Computed values

Within r2SCAN, bulk diffusion of Te in Rh (remark: this method missed its lab check) is found to have a ΔE<sub>sub</sub> of Te relative to the most stable Te state there of 0.00 eV and an energy of the Te–vacancy complex on Rh sites above the most stable Te configuration there of 1.23 eV.